Within PBEsol ΔSCF on r²SCAN+rVV10 geometries, a surface Zn atom (bonded to 3 O, and to F of the adsorbate; 1.5 Å below the adsorbate-free surface's top heavy atom) beside intact adsorbed BF3 on hydroxylated wurtzite ZnO(0001) (5.6 bridging OH/nm²) (at a coverage of 0.92/nm²) (remark: its lab check passed, but had no case like this; the slab has an unscreened polarization field; the slab's own field lowers the top's lines by roughly 0.2 eV against the substrate's; its calibration, in a metal, may not carry over; a bond of the surface opens) is found to have an EB(Zn 2p3/2) (adsorbate-free surface E_vac = 0, calibrated to one experimental line) of 1024.42 eV.